crystal; symmetry; case; theory; remark; result
Te₃Se₅; No. 221; -; DFT-r2SCAN; -; density of electronic states g(E) within roughly 0.4 eV on either side of the Fermi level 0.539 states/eV per atom
Co₂NiSi₆; No. 164; substitutional indium impurity at the silicon site (next to 1 Co and 3 Ni), with 16.7% indium; DFT (LDA); -; density of electronic states g(E) within roughly 0.4 eV on either side of the Fermi level 0.354 states/eV per atom
TaNbRu₆; No. 123; -; MS2; -; density of electronic states g(E) within roughly 0.4 eV on either side of the Fermi level 1.034 states/eV per atom
Hf₂GaSb₃; No. 115; substitutional germanium impurity at the gallium site, site fraction 1/4; DFT-PBEsol; -; density of electronic states g(E) within roughly 0.4 eV on either side of the Fermi level 0.356 states/eV per atom
MgLi₂In; No. 139; -; DFT-PBE; -; density of electronic states g(E) within roughly 0.4 eV on either side of the Fermi level 0.313 states/eV per atom
AlB2-type tantalum diboride; -; substitutional niobium impurity at the tantalum site, with 25% niobium; PW91; -; density of electronic states g(E) within roughly 0.4 eV on either side of the Fermi level 0.325 states/eV per atom
Sn₂S₂SeTe; No. 156; neutral hydrogen interstitial, supercell size: 36 atoms; PBE+D3(BJ); -; density of electronic states g(E) within roughly 0.4 eV on either side of the Fermi level 0.283 states/eV per atom
ditungsten boride; No. 140; neutral tungsten vacancy, biaxial ε∥ = -2% on (001), 24 atoms/cell; PW91; -; density of electronic states g(E) within roughly 0.4 eV on either side of the Fermi level 0.473 states/eV per atom
monoclinic BaBiO3; C2/m; N substituting for O (3-fold site), 8.33% N; DFT-r2SCAN; -; density of electronic states g(E) within roughly 0.4 eV on either side of the Fermi level 0.107 states/eV per atom
FePt₄Ni₃; No. 115; -; DFT-PBE; -; "density of electronic states g(E) within roughly 0.4 eV on either side of the Fermi level 1.089 states/eV per atom; spin polarisation in the vicinity of the Fermi level -31.42 %; maximum atom-resolved spin moment 3.028 Bohr magnetons"
NiZnSb; F-43m; Au substituting for Ni, 1 in 8; DFT-PBE; -; density of electronic states g(E) within roughly 0.4 eV on either side of the Fermi level 0.340 states/eV per atom
ZrZnP; No. 157; substitutional arsenic impurity at the phosphorus site (next to 3 Zn and 6 Zr), site fraction 1/9; DFT (LDA); -; density of electronic states g(E) within roughly 0.4 eV on either side of the Fermi level 0.534 states/eV per atom
lanthanum nickel carbide; No. 38; -; r2SCAN+SOC; -; density of electronic states g(E) within roughly 0.4 eV on either side of the Fermi level 0.414 states/eV per atom
NbWS₄; -; sheet; DFT-r2SCAN; -; density of electronic states g(E) within roughly 0.4 eV on either side of the Fermi level 0.405 states/eV per atom
TiRu3O8; Cmmm; N substituting for O (site 3 of 3), 1 in 16; DFT-PBEsol; -; density of electronic states g(E) within roughly 0.4 eV on either side of the Fermi level 0.566 states/eV per atom
HfTiN; No. 65; substitutional iron impurity at the titanium site, site fraction 1/8; WC; -; "density of electronic states g(E) within roughly 0.4 eV on either side of the Fermi level 0.537 states/eV per atom; spin polarisation in the vicinity of the Fermi level 3.06 %; net spin magnetization integrated over the cell 1.632 Bohr magnetons; maximum atom-resolved spin moment 1.578 Bohr magnetons"
LiHf₂Rh₄In; No. 166; neutral hafnium on the lithium site, supercell size: 32 atoms; RPBE; doubtful; density of electronic states g(E) within roughly 0.4 eV on either side of the Fermi level 0.429 states/eV per atom
Co₃NiAl₄; No. 229; -; optB88-vdW; -; "density of electronic states g(E) within roughly 0.4 eV on either side of the Fermi level 0.531 states/eV per atom; spin polarisation in the vicinity of the Fermi level 15.42 %; maximum atom-resolved spin moment 0.292 Bohr magnetons"
MoSi₃C₄; No. 156; -; DFT-PBE; -; density of electronic states g(E) within roughly 0.4 eV on either side of the Fermi level 0.233 states/eV per atom
TaWS3Se; P3m1; -; DFT (LDA); -; density of electronic states g(E) within roughly 0.4 eV on either side of the Fermi level 0.339 states/eV per atom
VNb₂TaO₈; No. 35; neutral oxygen vacancy (site 2 of 4), supercell size: 24 atoms; WC; -; "density of electronic states g(E) within roughly 0.4 eV on either side of the Fermi level 0.529 states/eV per atom; spin polarisation in the vicinity of the Fermi level 18.36 %; net spin magnetization integrated over the cell 5.077 Bohr magnetons; maximum atom-resolved spin moment 2.248 Bohr magnetons"
Ti₂TaWSi₄; No. 25; -; DFT-PBE; -; density of electronic states g(E) within roughly 0.4 eV on either side of the Fermi level 0.483 states/eV per atom
Ge3C; P63mc; neutral Cu interstitial, 32-atom cell; DFT-PBEsol; -; density of electronic states g(E) within roughly 0.4 eV on either side of the Fermi level 0.210 states/eV per atom
WGe; No. 198; -; revTPSS; -; density of electronic states g(E) within roughly 0.4 eV on either side of the Fermi level 0.599 states/eV per atom
copper monotelluride; -; substitutional phosphorus impurity at the tellurium site in a sheet, with 12.5% phosphorus; DFT (LDA); -; density of electronic states g(E) within roughly 0.4 eV on either side of the Fermi level 0.368 states/eV per atom
TiMoS₂Te₂; No. 156; substitutional indium impurity at the titanium site, site fraction 1/4; DFT (LDA); -; density of electronic states g(E) within roughly 0.4 eV on either side of the Fermi level 0.377 states/eV per atom
YIr₂Si₂; No. 139; neutral yttrium vacancy, supercell size: 25 atoms; r2SCAN+rVV10; -; density of electronic states g(E) within roughly 0.4 eV on either side of the Fermi level 0.312 states/eV per atom
Pd₄Ag₅Sn₃; No. 156; -; DFT-PBE; -; density of electronic states g(E) within roughly 0.4 eV on either side of the Fermi level 0.350 states/eV per atom
YSc₅N₆; No. 164; neutral lithium interstitial, supercell size: 36 atoms; DFT-PBEsol; -; density of electronic states g(E) within roughly 0.4 eV on either side of the Fermi level 0.068 states/eV per atom
TaNb₂N₃; No. 187; neutral native nitrogen interstitial, supercell size: 24 atoms; DFT-PBEsol; doubtful; density of electronic states g(E) within roughly 0.4 eV on either side of the Fermi level 0.208 states/eV per atom
Cu3Au-type PdAu₃; -; -; DFT-r2SCAN; doubtful; density of electronic states g(E) within roughly 0.4 eV on either side of the Fermi level 0.305 states/eV per atom
B₉GeAl₂Sb₁₂; No. 8; dopants on nearby sites; DFT-r2SCAN; doubtful: the cells may differ in a second way, such as a distortion that only some of them made, so their differences needn't come from the stated change; density of electronic states g(E) within roughly 0.4 eV on either side of the Fermi level 0.145 states/eV per atom